Within GGA-PBEsol, cubic TiSnO3 is found to have a GH of 93.21 GPa, a VRH-averaged elastic modulus E of 240.8 GPa, an elastic tensor component C11 of 322.5 GPa, an elastic tensor component C12 of 128.0 GPa and an elastic tensor component C44 of 90.59 GPa. Within PET-OMat-S (machine-learned potential), rhombohedral Ga2Al5N7 (R3m) is found to have a GH of 118.4 GPa, a VRH-averaged elastic modulus E of 292.6 GPa, an elastic tensor component C11 of 374.5 GPa, an elastic tensor component C12 of 104.8 GPa, an elastic tensor component C13 of 72.77 GPa and an elastic tensor component C33 of 408.1 GPa. Within GGA-PBEsol, LiI (Fm-3m) is found to have a GH of 14.97 GPa, a VRH-averaged elastic modulus E of 36.79 GPa, an elastic tensor component C11 of 42.44 GPa, an elastic tensor component C12 of 12.67 GPa and an elastic tensor component C44 of 15.03 GPa. Experimentally, LiI (Fm-3m) has a shear modulus of 10.89 GPa (rock salt, single crystal, 295 K, Hill average of single-crystal constants, ultrasonic pulse), a Young's modulus of 27.45 GPa (NaCl structure, polycrystal, 298 K, Voigt-Reuss-Hill average of single-crystal constants, from single-crystal elastic constants), a C11 of 28.5 GPa (NaCl type, 298 K, adiabatic), a C12 of 14 GPa (NaCl type, 298 K, adiabatic) and a C44 of 13.5 GPa (rock salt, single crystal). Within MACE-MPA-0 (machine-learned potential), cubic Mg3BIn (Pm-3m) is found to have a GH of 20.26 GPa, a VRH-averaged elastic modulus E of 54.24 GPa, an elastic tensor component C11 of 117.8 GPa, an elastic tensor component C12 of 25.23 GPa, an elastic tensor component C44 of 10.77 GPa and a ν_VRH of 0.339.